DFT results

Formula, Space group, Case, Functional, Remark, Result
the gas-phase dissociative electron attachment e⁻ + GeClI → GeI + Cl⁻, -, -, B2GP-PLYP-D3(BJ)//ωB97X-D3(BJ), not checked against measurements, thermodynamic threshold energy at 0 K 0.40 eV
"hydroxylated rutile SnO2(110), with 4.7 terminal OH and 4.7 bridging OH per nm², after adsorbing 3.1 HF per nm²", -, "removal of one surface atom as H2O(g), 1.29 nm² cell", RPBE//r²SCAN+rVV10, not checked against measurements; an upper bound; sensitive to the slab's thickness, "ΔE_removal at the most favorable site found, with any ligands drawn from the surface 0.42 eV"
clean Ru(0001) surface, -, "reaction [C6H17NSi2]H* + Ru(EtCp)2 → [C6H17NSi2]Ru(EtCp)* + EtCpH (Ru(EtCp)2 = bis(ethylcyclopentadienyl)ruthenium) at a full inhibitor layer of hexamethyldisilazane (bound by SiMe3(NHSiMe3) → Si2C6H18N* + ½ H2; 1.9 per nm²), less one molecule per cell,, supercell area 1.57 nm², p_gas = 10 Pa", transition-state theory on optB88-vdW//r²SCAN+rVV10, "not checked against measurements; other bonds change too; the product can fall back, so it assumes a further step that takes 1 s; with estimated vibrations", "base-10 logarithm of the per-site net rate in s⁻¹ at 150 °C, assuming no competing reactions -21.2; base-10 logarithm of the per-site net rate in s⁻¹ at 250 °C, assuming no competing reactions -17.6; base-10 logarithm of the per-site net rate in s⁻¹ at 350 °C, assuming no competing reactions -14.6"
orthorhombic yttrium monosilicide (YSi), Cmcm, "hop of a host Y atom into an adjacent Y vacancy, d = 3.84 Å, Δ(x, y, z) = (0, 0, -1) in fractional coordinates", LAK + a wind-force scattering model, the same calculation in r2SCAN missed its lab check; its sign is often wrong in transition metals, "electron-wind parameter K = ρZ_wind for I ∥ jump vector, counted negative when the wind drives the atom along the electron flow -255 μΩ·cm"
a-Ga-Zn-O (cation ratio Ga:Zn = 1:1), -, "O atom (bonded to 1 Ga and 2 Zn at 1.80 to 1.93 Å) (the higher in coupling of 2 such), non-defective cell, melt-quench realization 1", LAK on r²SCAN geometries, such values missed their lab check; a learned potential made the glass, ¹⁷O quadrupolar coupling constant C_Q 5.29 MHz
cubic molybdenum (Mo), Im-3m, "Sb_Mo at the 71° mixed 1/2⟨111⟩ dislocation, b = 1/2⟨111⟩, line direction ⟨111⟩, slip plane (110), defect spacing of 8.1 Å along the line", GGA-PBEsol, -, "shortest interatomic distance to Sb in the bulk crystal 2.76 Å; Lowdin charge of Sb, bulk 0.04 e"
"dicobalt hexacarbonyl tert-butylacetylene adsorbed on Si(100)-(2×1), with one Cl on each dimer atom", -, "coverage 0.42 per nm², intact", HSE06-D3//r²SCAN+rVV10, not checked against measurements, "adsorption energy, negative when adsorption is favourable -0.67 eV"
amorphous SiO2 with 4.1 Si-CH3 groups/nm², -, "intact adsorbed benzotriazole, areal coverage of 0.69 per square nanometer", r²SCAN on r²SCAN+rVV10 geometries, "one small patch, and a learned potential made the glass", vacuum-level shift upon adsorption (vs. the adsorbate-free surface) 0.20 eV
"Ir(111), with a quarter layer of O in fcc hollows (2×2)", -, "surface Ir atom (bonded to O and 9 Ir, and to N of the adsorbate; 1.1 Å below the adsorbate-free surface's top heavy atom; one of 2 alike) beside adsorbed atomic N, coverage 0.98 per nm²", RPBE ΔSCF on r²SCAN+rVV10 geometries, -, Ir 4f7/2 core-level binding energy relative to E_F (calibrated against one experimental peak) 60.98 eV; Ir 4f7/2 core-level shift with respect to the substrate line 0.17 eV
gas-phase reaction Ir(dmae)3 → Ir(dmae)2 + dmae, -, dmae: 2-dimethylaminoethoxo, PBE0-D3(BJ), -, Ir-O bond distance to the departing ligand in the reactant complex 1.997 Å; Ir-N bond distance to the departing ligand in the reactant complex 2.219 Å; total WMBO to the leaving ligand 0.90; Bader charge of the leaving ligand in the reactant -0.43 e; electronic dissociation energy to unrelaxed fragments 499 kJ mol⁻¹
monoclinic indium gallium zinc oxide (InGaZnO4), P2/m, "V_In-V_O complex, ordered cations, ground-state configuration in each charge state", DD-r²SCAN, not checked against measurements, "lowest eigenvalue of the elastic dipole tensor in charge state -1, with the Fermi level at the VBM (positive for lattice expansion) -2.6 eV; elastic dipole tensor, middle principal component, q = -1, E_F at VBM, positive if the defect expands the lattice 3.7 eV; maximum eigenvalue of the elastic dipole tensor P_ij for q = -1 and E_F = E_VBM (positive = expansive) 6.0 eV"
reaction Co(acac)2* + H* → Co(acac)* + Hacac* on Co/Si-terminated CoSi(100), -, "Hacac: acetylacetone (enol), acac: acetylacetonate", r²SCAN+rVV10//rev-vdW-DF2, this method puts whole depositions too far uphill; the energy of spin polarization is rev-vdW-DF2's; the slab's lower magnetic state isn't used, "surface reaction energy ΔE, each adsorbate in its own cell -0.14 eV"
amorphous sp² network of BN, -, "reaction B-N + H2 → B-H + H-N of one molecule with one B-N bond, before the molecule arrives at one representative 1.45 Å B–N bond, attacked B coordinated by 3 N, leaving N by 3 B at 116° and 130° to that bond", r²SCAN+rVV10, the glass is a bond-switching model, Bader charge on the attacked B atom 2.28 e; Bader charge on the leaving N atom -2.28 e
monoclinic hafnium(IV) oxide, P2_1/c, "Si_Hf-N_i complex, minimum-energy configuration at every charge state", HSE, a charge isn't stable at this strain; not checked against measurements, "defect level E(+1/-1) − E_v, (001) biaxial strain of +2% 2.473 eV"
"single Rh adatom at a B-type step on Rh(111) with 50% Si in the edge row, at every other site", -, -, transition-state theory on RPBE with PBEsol's prefactor, the same calculation in r2SCAN+rVV10 missed its lab check on barriers; the added element's arrangement is assumed, rate constant k(25 °C) per path for terrace hops 4.1e+09 s⁻¹; rate constant k(100 °C) per path for terrace hops 1.4e+10 s⁻¹; rate constant k(250 °C) per path for terrace hops 6.1e+10 s⁻¹
gaseous Ni(PF3)3, -, -, ωB97X-D3(BJ), -, permanent dipole moment 0.12 D